AM05 gives GeHfO4 in I-4m2 (remark: without LO-TO splitting) a top zone-centre optical mode of 735 cm^-1.
PBEsol+D3(BJ) gives H2Na2Te in C2/c an E_form of -0.55 eV atom⁻¹.
DFT (PBEsol) predicts that Hg3La3Sb4 in I-43d has a theoretical bandgap energy of 0.00 eV.
DFT-LDA predicts that CrV4 in R-3m (-1% axial strain in the [0001] direction) has a density of states within about 0.2 eV of the Fermi energy of 1.437 states/eV per atom.